{"compound": "rocksalt MgO", "system": "substitutional Sc impurity at the Mg site, charge 0, spin 1/2, about D4h symmetry, nucleus: Mg with 6 O at 2.10 to 2.11 Å, 2.98 Å from the atom with the most spin, mean of 4 alike", "method": "DFT-HSE06", "remark": "the isotropic part lacks core polarization", "A_iso(²⁵Mg) [MHz]": 0.70, "anisotropic ²⁵Mg hyperfine coupling constant b (A∥ = a + 2b) [MHz]": -0.24}